First-principles data

| crystal | symmetry | method | result |
|---|---|---|---|
| SrZr$_{2}$N$_{3}$ | Immm | r2SCAN meta-GGA | rigidity modulus 77.2 GPa; E-modulus 198 GPa; Poisson ratio (ν) 0.28; ρ$_{calc}$ 5.73 g/cm³; bulk modulus 148 GPa; universal anisotropy 1.4 |
| Tb3Zn11 | Immm | r2SCAN meta-GGA | enthalpy of formation -0.39 eV atom⁻¹ |
| C16H18CuO10 | P-1 | r2SCAN+rVV10 | opposite-spin valence band edge below the VBM 0.27 eV; spin splitting between the conduction band edges 0.35 eV |
| HfSbAs | P4/nmm | r2SCAN meta-GGA | (ρλ)_max (worst transport axis) 47.1 ×10⁻¹⁶ Ω m² |
| Ti4W | P21/m | r2SCAN meta-GGA | average atomic basin volume of titanium from Bader analysis 14.6 Å3; average atomic basin volume of tungsten from Bader analysis 25.8 Å3 |
| Na$_{2}$MgTeS$_{4}$ | Imma | r2SCAN meta-GGA | enthalpy of formation -0.96 eV atom⁻¹ |
| C$_{10}$H$_{17}$NO$_{5}$S | P$\bar{1}$ | r2SCAN+rVV10 shifted to the HSE06 gap | real part of the refractive index at 589 nm with the electric field 36° off the a axis 1.59; principal refractive index at 589 nm (36° from b) 1.60; principal refractive index at 589 nm (54° from b) 1.63 |
| CaLa2PdIn3Ge2 | Amm2 | r2SCAN meta-GGA | bulk modulus B$_{0}$ 67 GPa |
| Co$_{3}$IrGa$_{4}$ | I4/mmm | r2SCAN meta-GGA | ⟨q$_{Bader}$⟩(Co) -0.23 e; ⟨q$_{Bader}$⟩(Ir) -1.27 e; ⟨q$_{Bader}$⟩(Ga) 0.49 e |
| InCrBr$_{3}$ | P2$_{1}$/c | r2SCAN+U+rVV10 | energy above the convex hull 3 meV atom⁻¹; ρ$_{calc}$ 4.77 g/cm³ |
| PdAu4Zn3 | I4/mmm | r2SCAN meta-GGA | electronic density of states at the Fermi level N(E$_{F}$) 0.25 per eV per atom |
| Sc$_{2}$MgRh$_{3}$ | P$\bar{3}$m1 | r2SCAN meta-GGA | reflectance at 450 nm 37 %; reflectance at 550 nm 51 %; reflectance at 633 nm 59 %; reflectance at 650 nm 61 % |
| La$_{2}$Mn$_{3}$ZnGe$_{4}$ | P$\bar{4}$m2 | r2SCAN meta-GGA | single-crystal elastic constant C11 161 GPa; single-crystal elastic constant C12 35.5 GPa; single-crystal elastic constant C13 50.0 GPa; single-crystal elastic constant C33 126 GPa; single-crystal elastic constant C44 60.0 GPa; single-crystal elastic constant C66 55.0 GPa |
| BaAg$_{3}$ | R$\bar{3}$m | r2SCAN meta-GGA | bandwidth of hyperbolic dispersion 0.00 eV; mean interband ε″ (800–2500 nm) 34 |
| Mg$_{2}$HgTe$_{3}$ | Cc | r2SCAN+rVV10 | electron band mass 0.18 m_e |
| C$_{11}$H$_{6}$F$_{5}$NO$_{2}$ | P$\bar{1}$ | r2SCAN+rVV10 | conduction-band density-of-states effective mass 3.7 m_e; N$_{C}$ (300 K) 1.8e+20 cm^-3; energy of the next conduction band above the lowest one 0.23 eV; effective hole mass 6.0 m_e; density-of-states mass m$_{d}$* for holes 6.4 m_e; effective valence band density of states (300 K) 4.1e+20 cm^-3 |
| ordered Hf$_{2}$NiSb$_{0.5}$As$_{0.5}$ | Pm | r2SCAN meta-GGA | principal EFG component V$_{zz}$ at the Sb site 2.14 ×10²¹ V/m²; asymmetry parameter of the electric field gradient at Sb 0.07; magnitude of C$_{Q}$(Sb) 28.1 MHz; Sb NQR frequency ν$_{NQR}$ (highest line) 8.42 MHz; principal EFG component V$_{zz}$ at the As site 2.26 ×10²¹ V/m²; asymmetry parameter of the electric field gradient at As 0.84 |
| ScZrGa$_{4}$ | Imm2 | r2SCAN meta-GGA | electron occupation of the 3d subshell per scandium atom 1.9; normalized first moment of the occupied Sc 3d projected density of states about E$_{F}$ -1.66 eV; electron occupation of the 4d subshell per zirconium atom 3.2; normalized first moment of the occupied Zr 4d projected density of states about E$_{F}$ -1.90 eV; electron occupation of the 4s subshell per gallium atom 1.0; normalized first moment of the occupied Ga 4s projected density of states about E$_{F}$ -7.19 eV |
| Ag$_{4}$HfSe$_{4}$ | I$\bar{4}$2m | r2SCAN+rVV10 shifted to the HSE06 gap | calculated absorption onset energy minus bandgap 0.49 eV; photon energy at which the direct absorption coefficient reaches 10 μm⁻¹ 3.45 eV; absorption coefficient at 589 nm from direct transitions 0.00 per μm; ideal solar cell efficiency for a 0.5 μm thick absorber with direct absorption only 11.6 % |
| Hg$_{6}$TiAs$_{4}$Cl$_{7}$ | Pa$\bar{3}$ | r2SCAN+rVV10 | enthalpy of formation -0.83 eV atom⁻¹ |
| Cm$_{2}$Sb | I4/mmm | r2SCAN+rVV10 | net spin magnetic moment including spin–orbit interaction 15.35 μB per formula unit |
| K$_{3}$NaNp$_{2}$O$_{9}$ | P$\bar{3}$m1 | r2SCAN meta-GGA | shortest Np–O bond length 1.92 Å; shortest Na–O bond length 2.36 Å; shortest K–O bond length 2.97 Å |
| Cs2InW3O12 | R-3m | r2SCAN meta-GGA | N(E$_{F}$) including spin-orbit coupling 0.47 per eV per atom |
| Sc$_{3}$HfPt$_{2}$ | Pmc2$_{1}$ | r2SCAN meta-GGA | lightness (L*) 75; CIELAB red-green coordinate a* -1; color parameter b* 8; C*$_{ab}$ 8 |